Simulation summary

tetragonal (P42/nmc) ZrO2 with Sr on 6.25% of the cation sites and compensating vacancies on 3.12% of the O sites, clamped to the polar phase's (111) plane at +2% biaxial strain, in its own lowest orientation, one quasi-random Zr30Sr2O62 cell
functional: r²SCAN+rVV10
remark: the tetragonal cell is distorted, and is tetragonal only on average
volume per cation site: 34.73 Å³
mean in-plane stress (positive if tensile): 3.9 GPa